DFT results

With r²SCAN+rVV10, we obtain for GePS$_3$ (Pc, #7) an electron band mass of 0.68 mₑ.
With DFT-PBE, we obtain for Mg2CdHgTe4 (Cm) (-1% biaxial strain in the (010) plane) an electron band mass of 0.10 mₑ.
Calculations on Zr$_3$HfS$_8$ (I$\bar{4}$2m, #121) with DFT-PBEsol yield an electron band mass of 0.21 mₑ.
With DFT-r2SCAN, we obtain for Mg2CdZnO4 (P4/mmm) an electron band mass of 0.24 mₑ.